DFT results

Compound  Space group  Functional  Mean electronic permittivity
monoclinic calcium orthovanadate  C2/m, monoclinic  r2SCAN  3.69
Ba6Zn7F26  C2/m  r2SCAN  2.46